Computed values

monoclinic Al7Nb2Ni2Ta in Cm, +2% biaxial (100) strain at constant perpendicular cell length
functional: optB88-vdW
theoretical band gap Eg: 0.00 eV

Zr3NiLiCuAl3 in P-62c, at 12 GPa
functional: PBEsol+DMFT
largest local d moment surviving at long times in the paramagnet: 0.004 Bohr magnetons
maximum instantaneous local moment of a d shell: 0.989 Bohr magnetons
quasiparticle mass renormalization: 1.009

monoclinic BiGe2Sc3Te8 in Pm, under uniaxial strain of +1% in the [010] direction
functional: r2SCAN+rVV10
lattice parameter along the a axis: 7.192 Å
lattice constant b: 4.176 Å
c-axis length: 14.46 Å
density ρ: 5.859 g/cc
mean nearest-neighbour (NN) spacing: 2.879 Å
smallest first-neighbour distance of tellurium: 2.793 Å

tetragonal Al4BSb5 in I-4m2
functional: DFT (PBEsol)
theoretical minimum direct band gap: 0.172 eV